First-principles data

[PET-OMat-S (machine-learned potential)] RhCoCu2Al6 (No. 156) (remark: without LO-TO splitting): top optical phonon = 360 cm-1
[r2SCAN] SrMg2N2 (No. 99), neutral strontium-site vacancy (V_{Sr}), 30-atom cell, from the pure elements: defect formation energy = 4.14 eV
[r2SCAN] YTaN2 (P63/mmc), Lu substituting for Y, 1 in 8: substitution energy = -0.30 eV
[WC] SnHg3Se4 (I-42m): volume = 31.3 Å³/atom
[PBEsol] K2Sc2TeSeS2 (No. 8): longitudinal speed of sound in a polycrystal = 4.580 km/s, transverse speed of sound in a polycrystal = 2.664 km/s, elastic Debye temperature = 300.3 K
[LDA] YSc2Te4 (No. 12), (001) face, 6.4 Å film: density of states within about 0.2 eV of the Fermi level = 0.606 states/eV per atom
[HSE06] MnS (No. 36): theoretical widest gap near the Fermi level = 3.499 eV, theoretical gap between filled and empty levels = 3.499 eV, largest spin moment on one atom = 4.259 μB; vs expt.: MnS (α, Fm-3m): ordered moment 5 μB (for Mn, 4.2 K)
[r2SCAN+SOC] Ru6Pt (No. 166), (11-20) face, 5.4 Å film (remark: doubtful: it includes the strain energy of another functional's geometry): surface energy = 2.84 J/m2
[PET-OMAD-S (machine-learned potential)] TaW2MoGe8 (No. 6), neutral germanium-site vacancy (V_{Ge}) (site 2 of 8), 24-atom cell, from the pure elements: defect formation energy = 1.63 eV
[HISS] CaTlBr3, indium on the calcium site (In_{Ca}) in a sheet, 1 in 6: ionization energy = 5.24 eV
[PBEsol] Cs3RbTe2 (P-4m2), Sb substituting for Te, 1 in 8: net spin moment of the cell = 1 μB, largest spin moment on one atom = 0.651 μB
[r2SCAN] MgCo2O3 (No. 71) (remark: not the ground state): net moment = 1.00 μB/atom
[PBEsol] CuAl2O4 (Fd-3m), Sc substituting for Cu, 1 in 4: substitution energy = -7.48 eV
[HSE06] Rb2NbSeCl5 (I4mm), neutral Rb vacancy, 36-atom cell, from the pure elements (remark: doubtful: it includes the strain energy of another functional's geometry): defect formation energy = 5.13 eV
[HSE06] Cu2CdSnTe4 (No. 121), palladium on the cadmium site (Pd_{Cd}), 1 in 4: theoretical widest gap near the Fermi level = 0.345 eV, theoretical gap between filled and empty levels = 0.000 eV
[PBEsol] ZrAg4 (No. 12) (remark: doubtful: it relaxed to a cell whose proportions differ from the given one's by over 8%): bulk modulus = 121 GPa
[HSE06] PdGaO2 (R-3m), (11-20) surface, 13.2 Å film: density of states within about 0.2 eV of the Fermi level = 0.064 states/eV per atom
[r2SCAN+SOC] Mo3Al8 (No. 12), lead on the aluminum site (Pb_{Al}) (site 4 of 4), 1 in 24 (remark: doubtful: it includes the strain energy of another functional's geometry): substitution energy = 3.26 eV
[mTASK] ZrSb (Cmcm), (010) surface, 10.4 Å film: density of states within about 0.2 eV of the Fermi level = 0.545 states/eV per atom
[PET-OMat-S (machine-learned potential)] AlSiCN (No. 156): volume = 10.6 Å³/atom
[r2SCAN] Mg2SiO4 (No. 36), tin on the magnesium site (Sn_{Mg}) (4-fold site), 1 in 20 (remark: doubtful: the cell isn't fully relaxed): substitution energy = 6.55 eV
[r2SCAN] C54 TiGe2 (No. 70), (010) face, 10.7 Å film: density of states within about 0.2 eV of the Fermi level = 0.461 states/eV per atom
[HSEsol] AuAgSb (No. 216), (110) face, 13.6 Å film (remark: doubtful: it includes the strain energy of another functional's geometry): surface energy = 0.60 J/m2
[HSE06] Cs3ClBr2 (No. 164): volume = 47.6 Å³/atom
[PET-OMat-S (machine-learned potential)] Cu4SnSiS6 (No. 8): volume = 19.1 Å³/atom
[PBEsol] NbCo2Al3 (P4/mmm), (110) surface, 4.0 Å film: density of states within about 0.2 eV of the Fermi level = 0.796 states/eV per atom
[BEEF-vdW] LaNi3GaB (No. 162), neutral gallium-on-boron antisite (Ga_{B}), 36-atom cell: density of states within about 0.4 eV of the Fermi level = 0.644 states/eV per atom
[vdW-DF3-opt1] MgPt6Pd (Fm-3m), Li substituting for Mg, 1 in 4 (remark: doubtful: it includes the strain energy of another functional's geometry): substitution energy = 0.68 eV
[mBEEF] HfNbCSn (No. 186), (11-20) face, 8.1 Å film: work function = 3.85 eV
[BEEF-vdW] Ir2AuSi2 (No. 139), (101) face, 6.9 Å film: density of states within about 0.2 eV of the Fermi level = 0.422 states/eV per atom
[PBEsol] ullmannite-type IrSbSe (No. 198), iron on the iridium site (Fe_{Ir}), 1 in 8: theoretical gap between filled and empty levels = 0.000 eV
[r2SCAN] Pb5SnS5Te (Cm), neutral Pb vacancy (site 1 of 5), 36-atom cell, from the pure elements (remark: doubtful: it includes the strain energy of another functional's geometry): defect formation energy = 1.90 eV